Calculated properties

compound	symmetry	case	method	remark	result
Bi (0001) bonded to HfO2 (−111) (baddeleyite type)	-	-	r²SCAN+rVV10	this method failed a lab check: a work of adhesion's change between two substrates	reversible work per unit area to separate the interface into two free surfaces 0.370 J/m2; work of adhesion (capped at twice the metal surface energy) 0.375 J/m2; wetting angle θ 78.2 °
tetragonal Ca2ZnN2 (001) on top of rhombohedral MgTiO3 (10-14)	-	-	r²SCAN+rVV10	-	work per unit area to separate the interface into two free surfaces 0.673 J/m2; smallest cross-interface atomic separation 2.15 Å; interface dipole (ID) -1.70 eV
vertical GeBi2Te4/HfNCl heterostructure of monolayers	-	-	HSE06 with r²SCAN's spin-orbit shift	-	calculated band gap Eg of HfNCl 3.37 eV
AlAs–Al0.25Ga0.75As0.625Sb0.375 heterointerface, (001) orientation, at the in-plane lattice constant of GaAs	-	-	HSE06 + spin-orbit coupling	-	conduction band offset (Al0.25Ga0.75As0.625Sb0.375 relative to AlAs) 0.231 eV; valence band offset (AlAs relative to Al0.25Ga0.75As0.625Sb0.375) -1.02 eV; calculated band gap Eg of AlAs 1.97 eV; calculated band gap Eg of Al0.25Ga0.75As0.625Sb0.375 1.18 eV
Pmmn Cu3Sn(001) on I-42d CdGeAs2(110)	-	-	r²SCAN+rVV10	-	smallest cross-interface atomic separation 2.55 Å; interface dipole (ID) -0.0600 eV
CuAu(101) on InTaO4(−111) (wolframite structure)	-	-	r²SCAN+rVV10	this method failed a lab check: a work of adhesion's change between two substrates	reversible work per unit area to separate the interface into two free surfaces 0.990 J/m2; work of adhesion (capped at twice the metal surface energy) 0.989 J/m2; wetting angle θ 107 °
cubic GeTe (100) deposited on tetragonal PbClF (001)	-	-	r²SCAN+rVV10 with HSE06 band edges	-	valence band offset (GeTe relative to PbClF) 3.67 eV; conduction band offset (GeTe relative to PbClF) -0.335 eV
cubic Al (100) on top of cubic RbF (100), lattice match 2	-	-	r²SCAN+rVV10	-	smallest cross-interface atomic separation 1.77 Å; interface dipole (ID) 2.08 eV
P-3m1 HfTe2(0001) on R-3m GaGeTe(0001)	-	-	r²SCAN+rVV10	this method failed a lab check: work of separation	work per unit area to separate the interface into two free surfaces 0.285 J/m2
cubic SiGe (110) deposited on cubic PbTe (110), lattice match 2	-	-	r²SCAN+rVV10 with HSE06 band edges	-	valence band offset (SiGe relative to PbTe) 0.413 eV; conduction band offset (SiGe relative to PbTe) 1.04 eV
In0.1875Al0.125Ga0.6875As0.9375P0.0625/GaAs0.6875P0.3125 on GaAs(001)	-	-	HSE06 + spin-orbit coupling	-	conduction band offset (GaAs0.6875P0.3125 relative to In0.1875Al0.125Ga0.6875As0.9375P0.0625) 0.204 eV; valence band offset (In0.1875Al0.125Ga0.6875As0.9375P0.0625 relative to GaAs0.6875P0.3125) 0.0583 eV; calculated band gap Eg of In0.1875Al0.125Ga0.6875As0.9375P0.0625 1.29 eV; calculated band gap Eg of GaAs0.6875P0.3125 1.55 eV
monolayer TiS3 on Sb(01-12)	-	-	r²SCAN+rVV10	-	work of separation without relaxation 0.370 J/m2; interlayer spacing at the contact 3.40 Å; WF of the contact 4.34 eV; E_vac(with sheet) − E_vac(without sheet) 0.668 eV
tetragonal MgSiAs2 (101) deposited on cubic MnO (100)	-	-	r²SCAN+rVV10 with HSE06 band edges	-	valence band offset (MgSiAs2 relative to MnO) 0.410 eV; conduction band offset (MgSiAs2 relative to MnO) -0.843 eV
Pmn21 Cu3AsS4(010) on P63/m Si3N4(10-10)	-	-	r²SCAN+rVV10	-	work per unit area to separate the interface into two free surfaces 1.36 J/m2; smallest cross-interface atomic separation 1.70 Å; interface dipole (ID) -0.510 eV
hexagonal Zr (10-11) on top of tetragonal AgInTe2 (110)	-	-	r²SCAN+rVV10	-	smallest cross-interface atomic separation 2.82 Å; interface dipole (ID) -0.598 eV
P63/mcm Sc5Ge3(10-10) on P-62m TaN(10-10)	-	-	r²SCAN+rVV10	-	work per unit area to separate the interface into two free surfaces 3.79 J/m2; smallest cross-interface atomic separation 2.08 Å; contact potential difference -0.672 eV
Ga(010) on HfO2(101) (tetragonal zirconia structure)	-	-	r²SCAN+rVV10	this method failed a lab check: a work of adhesion's change between two substrates	reversible work per unit area to separate the interface into two free surfaces 0.730 J/m2; work of adhesion (capped at twice the metal surface energy) 0.733 J/m2; wetting angle θ 116 °
vertical SnSe/GaS heterostructure of monolayers	-	-	r²SCAN+rVV10	-	interface binding energy 16.6 meV/Å^2; d_int 3.37 Å; interfacial dipole shift 0.0574 eV
Fe (100)/1L-MoSe2	-	-	r²SCAN+rVV10	-	work of separation without relaxation 1.12 J/m2; interlayer spacing at the contact 2.44 Å; WF of the contact 3.84 eV; E_vac(with sheet) − E_vac(without sheet) 0.482 eV
hexagonal AlN (10-10) deposited on tetragonal ZrO2 (001), lattice match 2	-	-	r²SCAN+rVV10 with HSE06 band edges	-	valence band offset (AlN relative to ZrO2) 1.90 eV; conduction band offset (AlN relative to ZrO2) 1.85 eV
V (110) bonded to HfO2 (−111) (baddeleyite type)	-	-	r²SCAN+rVV10	this method failed a lab check: a work of adhesion's change between two substrates	reversible work per unit area to separate the interface into two free surfaces 2.53 J/m2; work of adhesion (capped at twice the metal surface energy) 2.53 J/m2; wetting angle θ 97.8 °
P-6m2 WN(0001) on Pmmn Cu3Al(001)	-	-	r²SCAN+rVV10	-	work per unit area to separate the interface into two free surfaces 4.80 J/m2; smallest cross-interface atomic separation 2.41 Å; contact potential difference 0.681 eV
cubic Pt (100) on top of tetragonal MgSiAs2 (001)	-	-	r²SCAN+rVV10	this method failed a lab check: work of separation	work per unit area to separate the interface into two free surfaces 3.85 J/m2
Fe8Co2Ga	C2/m	(112) surface	r²SCAN	-	surface energy 2.37 J/m2
P63/mmc Mo2GaC(0001) on Pm-3m LaAlO3(110)	-	-	r²SCAN+rVV10	this method failed a lab check: work of separation	work per unit area to separate the interface into two free surfaces 2.07 J/m2
Cr (110) bonded to X1 oxyorthosilicate-type La2SiO5 (100)	-	-	r²SCAN+rVV10	-	metal–substrate distance 1.71 Å
Ag(111) on Nb2O5(100) (B-type pentoxide structure)	-	-	r²SCAN+rVV10	-	metal–substrate distance 2.31 Å
Ni (111) bonded to β-NaFeO2-type LiGaO2 (010)	-	-	r²SCAN+rVV10 with HSE06 band edges	-	Schottky barrier Φn 1.69 eV
cubic RuAl (110)/rhombohedral Ca2AsI (10-14) interface	-	-	r²SCAN+rVV10 with HSE06 band edges	this method failed a lab check: a barrier's change between two metals on one substrate	Schottky barrier Φn 0.770 eV; Schottky barrier Φp 1.33 eV
Fm-3m SrO(100) on R-3m KLaO2(10-14)	-	-	r²SCAN+rVV10	-	work per unit area to separate the interface into two free surfaces 1.40 J/m2; smallest cross-interface atomic separation 2.48 Å; interface dipole (ID) 0.214 eV
SiO2 (101) [I-42d] on top of rhombohedral KLaS2 (0001)	-	-	r²SCAN+rVV10	-	smallest cross-interface atomic separation 2.51 Å
amorphous SiO2/HfO2 with an oxide layer of Sn	-	-	r²SCAN	a learned potential made the glass	gate threshold voltage shift -0.005 V; added thickness 2.79 Å; formation energy per cation from the crystalline oxide 0.857 eV